Computed values

* a (110) superlattice of rock-salt MgO and CaO, 2 and 2 cation planes in turn, stress-free: r²SCAN+rVV10 (remark: not checked against measurements) energy relative to 0.5 rock-salt MgO + 0.5 rock-salt CaO 194.8 meV per formula unit